[r2SCAN+rVV10] CsNa2TlSiO4 (space group Ima2): net moment = 0.00 μB per atom
[r2SCANh] rock salt ZnO (space group Fm-3m): net moment = 0.00 μB per atom [experimental value: ZnO (P63mc): saturation moment per atom 0.0045 μB (298 K, defect-induced, 480 nm sputtered oxygen-tuned film; thicker films diamagnetic, SQUID magnetometry)]
[r2SCAN+rVV10] tetragonal ZrTe4 (space group P4/mcc): net moment = 0.00 μB per atom
[r2SCAN meta-GGA] Lu3HfCo7Ga (space group R3m): net moment = 0.65 μB per atom